Computed values

With PBE, we obtain for HgZnSeTe (space group R3m) an average volume per atom of 29.9 A^3/atom.